PET-MAD-S 1.6 (machine-learned potential) gives wurtzite GaSb in P63mc an isotropic shear modulus μ (Hill approximation) of 31.39 GPa, a VRH Young's modulus of 77.68 GPa, a stiffness matrix element C11 of 94.89 GPa, a stiffness matrix element C12 of 32.47 GPa, a stiffness matrix element C13 of 19.34 GPa and a stiffness matrix element C33 of 111.6 GPa. Experiment gives GaSb (F-43m) a shear modulus of 34 GPa (polycrystal, 298 K). Experiment gives GaSb (zincblende, F-43m) a Young's modulus of 88 GPa (isotropic polycrystal average).

revTPSS gives TiTe<sub>3</sub> (titanium tritelluride) in P4/mmm a V/N of 28 Å^3/atom.

WC predicts that HgInAs in C2/m has a V/N of 23 Å^3/atom.

HSE06 predicts that SrGaSiH in P3m1 (-2.4% biaxial strain in the (10-10) plane) (remark: doubtful) has a hole effective mass (harmonic mean over directions) of 0.770 m₀.

r2SCAN predicts that Au1 Hf1 Ir1 in Cmcm has a density of 17.79 g/cm3, a mean distance to the closest neighbouring atom of 2.723 Å, a lattice parameter along the a axis of 4.437 Å, a c of 5.371 Å and a mean distance d<sub>avg</sub> of the 12 nearest atoms from the Au site of 2.928 Å.

WC predicts that Pd6Si in P4/mmm (at 6 GPa) has a DOS within ~0.2 eV of E<sub>F</sub> of 0.593 states/eV per atom.

r2SCAN predicts that AuCu3-type YSn<sub>3</sub> in Pm-3m (remark: without LO-TO splitting) has a maximum zone-center phonon frequency (no LO-TO splitting) of 148 cm^-1.

HSE06 predicts that Ag1 Ga5 In1 in P4/mmm ((110) in-plane biaxial strain of -1.2%) has a theoretical VBM–CBM gap of 0.0 eV.

r2SCAN predicts that Au1 Ba1 P1 in P-6m2 (uniaxial [0001] strain of +1%) has a lattice parameter along the a axis of 4.407 Å, a c of 13.85 Å, a density of 7.811 g/cm3, a mean distance to the closest neighbouring atom of 2.839 Å, a shortest bond length from P to its first coordination sphere of 2.544 Å and a d<sub>max</sub> from P to its first coordination shell of 2.544 Å.

MACE-MPA-0 (machine-learned potential) predicts that Nb2 Ta5 W1 in Imm2 has a V/N of 18 Å^3/atom.

PBEsol gives wolframite indium tantalate in P2/c ((001) in-plane biaxial strain of -0.5%) an electron effective mass m* of 1.03 m₀.

PBEsol+D3 gives C<sub>4</sub>H<sub>10</sub>N<sub>2</sub>O<sub>2</sub> in Pnma ((100) in-plane biaxial strain of +1.6%) a hole effective mass (harmonic mean over directions) of 3.247 m₀.